First-principles data

Compound  Symmetry  System  Functional  Remark  Result
Nb₂Re₇  P3̄m1  on the lattice of V2Re7  rSCAN  -  electronic DOS in a window of about ±0.2 eV centered on the Fermi energy 0.759 states/eV per atom
Ca2NiAu3Ga4  P-4m2  -  MACE-MPA-0 (machine-learned potential)  without LO-TO splitting  top zone-centre optical mode 204 cm-1